## film of SrTiO3(110) [Pm-3m] on Dy2O3(110) [Ia-3]
r2SCAN+rVV10 results
work of separation: 1.37 J/m²
shortest distance across: 2.18 Å
interface dipole: 1.84 eV

## film of LaCu2(10-11) [P6/mmm] on SrTiO3(100) [Pm-3m]
r2SCAN+rVV10 results
remark: this method failed a lab check: work of separation
work of separation: 2.31 J/m²

## film of PbClF(001) [P4/nmm] on BiOI(001) [P4/nmm]
r2SCAN+rVV10 results
work of separation: 0.328 J/m²
shortest distance across: 3.80 Å
interface dipole: 0.516 eV

## film of Si2N2O(110) [Cmc2_1] on SbI3(01-12) [R-3]
r2SCAN+rVV10 results
work of separation: 0.642 J/m²
shortest distance across: 2.05 Å
interface dipole: 0.617 eV